Calculated properties

Within r2SCAN, lead(II) zirconate in No. 8 is found to have a Kurtz–Perry effective second-harmonic generation coefficient dKP of 3.32 pm/V, a d_max for E(2ω) ∥ E(ω) of 5.39 pm/V and a Miller's delta of 0.036 pm/V.
Ag3TaSe2S2 in No. 35 was studied in r2SCAN, where its Kurtz–Perry effective second-harmonic generation coefficient dKP equals 3.39 pm/V, its d_max for E(2ω) ∥ E(ω) equals 5.14 pm/V and its Miller's delta equals 0.057 pm/V.
Nb3Sb(PO4)6 in R3 was studied in r2SCAN, where its Kurtz–Perry effective second-harmonic generation coefficient dKP equals 4.06 pm/V, its d_max for E(2ω) ∥ E(ω) equals 5.87 pm/V and its Miller's delta equals 0.250 pm/V.
Within r2SCAN, lithium bitartrate in No. 4 is found to have a Kurtz–Perry effective second-harmonic generation coefficient dKP of 0.32 pm/V, a d_max for E(2ω) ∥ E(ω) of 0.57 pm/V and a Miller's delta of 0.130 pm/V.